ωB97X-D3(BJ) predicts that gaseous Mg(tBu)Cl (name: (tert-butyl)chloromagnesium) has a net atomic charge of magnesium in the Hirshfeld scheme of 0.65 e, a Hirshfeld partial charge of the t-Bu group of -0.27 e and a net atomic charge of chlorine in the Hirshfeld scheme of -0.39 e.

DFT-PBEsol gives copper as a solute on the (0001) face of hexagonal Ru (ruthenium) [P63/mmc] (unreconstructed stepped (01-19) surface, terraces averaging 10.5 Å in width between alternating A- and B-type steps, Cu adatom bound to the A-type step (close-packed, square microfacet), 1 Cu per 8.1 Å of step length) (remark: converged only to about 0.04 eV) a work-function shift Δφ with respect to the clean surface of -0.03 eV.

r2SCAN ΔSCF on HSE06 geometries predicts that an N atom (bonded to 1 H at 1.02 Å and 3 Ga at 1.90 to 1.94 Å; 1.0 Å into the GaN from the interface) in a stack of Si3N4 on GaN(1-100) (remark: atoms' shifts narrowly missed their lab check; one small model of the interface) has a ΔBE(N 1s) vs. the GaN interior mean of 0.58 eV.

rev-vdW-DF2//r2SCAN+rVV10 predicts that the reaction O-H* + Ru(acac)3 → O-Ru(acac)2* + Hacac (Ru(acac)3 = tris(acetylacetonato)ruthenium) on a-WO3 surface (4.1 OH nm⁻²) representing the native oxide of tungsten (slab cell with a surface area of 1.46 nm²) (remark: not checked against measurements; one patch of a glass that a learned potential made) has an energy of the separated products relative to the separated reactants of -1.18 eV.

transition-state theory on r2SCAN+rVV10 predicts that the reaction O-H* + Hf(NMe2)4 → O-Hf(NMe2)3* + HNMe2 (Hf(NMe2)4 = tetrakis(dimethylamido)hafnium) at a full inhibitor layer of trimethoxy(propyl)silane (bound by Si(nPr)(OMe)3 + H* → SiC5H13O2* + CH4O; 2.8 per nm²), less one molecule per cell, on non-crystalline SiO2 with 4.1 surface OH groups per square nanometer (10 Pa gas pressure, 1.45 nm² cell) (remark: not checked against measurements; one patch of a glass that a learned potential made; the slab has a lower form; with estimated vibrations) has a base-10 logarithm of the per-site net rate in s⁻¹ at 150 °C, assuming no competing reactions of 4.1, a base-10 logarithm of the per-site net rate in s⁻¹ at 250 °C, assuming no competing reactions of 3.1 and a base-10 logarithm of the per-site net rate in s⁻¹ at 350 °C, assuming no competing reactions of 2.0.

PBEsol on r2SCAN geometries predicts that dissolved Si in Mo2N [I41/amd] (rich limits set by the pure elements or spontaneous vacancies, ignoring other compounds) (remark: not checked against measurements; the host's order may not be its lowest; the perfect host can distort, which makes this less sure; a lower, rearranged form of the interstitial may be missing; a lower, disordered structure isn't counted; this route is in doubt) has an equilibrium E_a for interstitial diffusion from the ground-state site, Mo-rich of 4.94 eV and an equilibrium E_a for interstitial diffusion from the ground-state site, N-rich of 5.24 eV.

transition-state theory on HSE06-D3(BJ)//r2SCAN+rVV10 with a CCSD(T) cluster correction predicts that the reaction SnH4(g) + H* → SnH3* + H2(g) (exchange with a surface group; the two bonds swap partners) at a surface Si atom that is rebonded to a step on H-covered Si(001)-2×1 with rebonded SB steps (4.73 nm² cell) (remark: not checked against measurements; a lower path may exist) has a base-10 logarithm of the per-site rate (s⁻¹, per free site) of barrier crossing from the gas at 1 Torr and 400 °C of -13.7, a base-10 logarithm of the per-site rate (s⁻¹, per free site) of barrier crossing from the gas at 1 Torr and 600 °C of -9.7, a base-10 logarithm of the per-site rate (s⁻¹, per free site) of barrier crossing from the gas at 1 Torr and 800 °C of -7.2, a base-10 logarithm of the per-site rate (s⁻¹, per free site) of barrier crossing from the gas at 1 Torr and 1000 °C of -5.4, a lg(k/s⁻¹), adsorbed state → TS, at 400 °C of -6.5 and a lg(k/s⁻¹), adsorbed state → TS, at 600 °C of -2.1.

HSE06-D3(BJ)//r2SCAN+rVV10 predicts that the reaction N-Zr(NMe2)3* + NH3 → N-Zr(NH2)(NMe2)2* + HNMe2 (co-reactant's ligand exchange; following N-H* + Zr(NMe2)4 → N-Zr(NMe2)3* + HNMe2; the grafted Zr is bonded to one NH and one NH2 of the surface) on β-phase Si3N4(0001) with surface group densities of 6.0 nm⁻² (NH2) and 6.0 nm⁻² (NH) (lateral cell area of 1.50 nm²) (remark: r2SCAN+rVV10 missed its lab check on barriers; the saddle covers only part of the step) has a transition-state energy relative to the adsorbed state of 1.04 eV, an E_TS relative to separated reactants of 0.33 eV and a reverse activation barrier measured from the adsorbed final state of 0.77 eV.

ωB97M-V/SMD//B3LYP-D4 with no outer waters and a literature proton hydration energy gives the aqueous protolytic equilibrium [Sc(HO2)(H2O)5]²⁺ ⇄ [Sc(HO2)(OH)(H2O)4]⁺ + H⁺ (ligand, in any protonation state: peroxide) (remark: this method missed its lab check; the method's mean absolute error on like measurements is 4.1 log units) a −log₁₀ K_a (T = 25 °C) of 3.0 and a Δ_rG° at 25 °C of 16.9 kJ mol⁻¹.

ωB97M-V//PBE0-D3(BJ) gives the gas-phase reaction InCl2(NH2) → InCl2 + NH2 (remark: not checked against measurements) a BDE_298 of 291.2 kJ mol⁻¹, a G(products) − G(reactants) at 298 K and 1 bar of 246 kJ mol⁻¹, a G(products) − G(reactants) at 500 K and 1 bar of 214 kJ mol⁻¹ and a G(products) − G(reactants) at 700 K and 1 bar of 184 kJ mol⁻¹.

ωB97M-V//ωB97X-D3(BJ) predicts that the gas-phase dissociative ionization e⁻ + GeMeI3 → GeI3⁺ + CH3 + 2 e⁻ (remark: not checked against measurements) has a thermodynamic threshold (T = 0 K) of 10.63 eV.

PBEsol + Landauer transport gives the Σ53 (6-41)[11-2] symmetric tilt grain boundary in fcc Ir (remark: the same calculation in r2SCAN missed its lab check) a specific resistance of 0.534 fΩ m², an average electron reflection coefficient of 52.2 % and a G/A (Landauer) of 0.9781 ×10¹⁵ S/m².